DFT results

Calculations on La2 Si1 Zn1 [Fm-3m, No. 225] (cell parameters taken from La2AgSi) with MS0 yield a theoretical band gap of 0.00 eV.
With DFT-HSE06, we obtain for Ag1 Al1 Sn1 [F-43m, No. 216] a theoretical band gap of 0.00 eV.
Calculations on LuNbS4 [P2/c] with sX-LDA yield a theoretical band gap of 1.09 eV.
Calculations on Cu2 Y2 Zn1 [Immm, No. 71] (cell parameters taken from Y2Pt2Zn) with DFT (LDA) yield a theoretical band gap of 0.00 eV.